DFT results

Q: What does HLE17 give for orthorhombic Al5Sb3Se3 (#25) (+2.4% [010] uniaxial strain)?
A: The hole mass (harmonic mean over directions) is 0.328 m_e.

Q: What does HSE06 give for monoclinic Au2Na2S5Se (#5)?
A: The mean distance from the Na site to its first shell of neighbours is 3.172 Å.